Simulation summary

compound, symmetry, system, method, remark, result
NbSi2 (niobium disilicide), P6_222, interstitial Fe diffusion, RPBE on r²SCAN geometries, not checked against measurements, migration energy along [001] 2.16 eV; migration barrier in all three dimensions 2.31 eV; highest saddle-point energy along the Fe diffusion path relative to bulk Fe 3.63 eV
vacancy-mediated diffusion of substitutional W paired with a vacancy on the Ni sublattice along the Σ3 (112)[1-10] symmetric tilt boundary of CsCl-type NiAl, -, -, RPBE, not checked against measurements; a lower path may exist, migration energy along [1-10] 2.45 eV